DFT results

Calculations on a neutral S vacancy (site 3 of 3) in Zr2Sn2S5Se3 in Cm (24-atom cell) with DFT (r2SCAN) yield a theoretical HOMO-LUMO gap of 0.000 eV. With DFT (PBEsol), we obtain for Mo1 N2 V1 in #164 an a of 2.782 angstrom, a lattice parameter c of 5.444 angstrom, a calculated density of 7.958 g cm⁻³, an avg. NN distance rNN of 2.080 angstrom and a minimum nearest-neighbour distance of 2.055 angstrom. Calculations on Ge1 O6 Sn1 Zn2 in #146 with SevenNet-0 (machine-learned potential) yield an E_form of -1.6 eV per atom. Calculations on Ge4 S1 Se1 Te2 in #6 with HSE06@PBE yield a theoretical lowest direct band-gap energy E_dir of 0.332 eV. Calculations on a Zr_{Sc} center (site 2 of 3) in Al1 N6 Sc5 in #10 (on 1 of 10 sublattice sites) with DFT (PBEsol) yield an a of 5.415 angstrom, a b of 3.125 angstrom, a lattice parameter c of 7.649 angstrom, a doped-site bond distance d_avg, averaged over the 6 nearest neighbours of 2.229 angstrom and an atomic volume change ΔΩ/Ω0 of 0.340 %. Calculations on a neutral Si_{Pd} center in Gd1 Pd1 Ru1 Si2 in #119 (relative to the pure elements, supercell of 25 atoms) with PET-OMat-S (machine-learned potential) yield a formation enthalpy of 1.8 eV. With r2SCAN+rVV10, we obtain for a two-dimensional crystal of Mn1 P2 S6 Sn1 in #5 (1-layer) an EA of 4.1 eV. Calculations on an As_{Ge} center (site 2 of 2) in R8 germanium in #148 (on 1 of 32 sublattice sites) with vdW-DF-C09 yield a DOS within ~0.4 eV of EF of 0.185 states/eV per atom.